Simulation summary

Within rev-vdW-DF2, CH$_{3}$CCH(ads) → CH$_{3}$C(ads) + CH(ads) on mixed-terminated (Co/Si) CoSi$_{2}$(110) is found to have a carbon–carbon distance in the transition structure (bond being broken) of 2.53 Å, a magnitude of the imaginary frequency at the transition state in the rigid-slab approximation of 289 cm⁻¹, a net QTAIM charge on the adsorbate in the transition state of -2.65 e and a zero-point energy correction to the forward activation energy of -0.09 eV.